DFT results

With r2SCAN0, we obtain for Si7Sn [I-42m] a theoretical lowest direct bandgap of 1.893 eV. With r2SCAN meta-GGA, we obtain for TiTaNbAl [F-43m] a K0 of 160 GPa. Calculations on Mg3Zn3GeO8 [C2/m] with r2SCAN+D3(BJ) yield a theoretical energy gap of 2.85 eV. Calculations on LuPd [Cmcm] (on the lattice of YPd) with r2SCAN+SOC yield an average DOS within approximately ±0.2 eV of the Fermi level of 0.610 states/eV per atom and an average vF of 5.413 10⁵ m/s. Calculations on ZrTi2Pd3Zn6 [Imm2] with TM (remark: doubtful: it includes the strain energy of another functional's geometry) yield a ΔEf of -0.42 eV/atom. Calculations on HfRu2Si2 [I4/mmm] with DFT (PBEsol) yield an elastic constant C33 of 337.4 GPa, an elastic constant C44 of 69.33 GPa, an isotropic Poisson ratio (VRH) of 0.324, a polycrystalline P-wave velocity of 5.804 km s⁻¹, a transverse wave speed cT in a polycrystalline solid of 2.964 km s⁻¹ and a Debye temperature ΘD from the average sound velocity of 399.4 K. With DFT (PBEsol), we obtain for Al2SbAs [P4/mmm] an average volume per atom of 20.7 Å³ per atom. Calculations on LuAlBr4Cl2 [C2] with r2SCAN+D3(BJ)-ATM+SOC yield an average volume per atom of 28.6 Å³ per atom.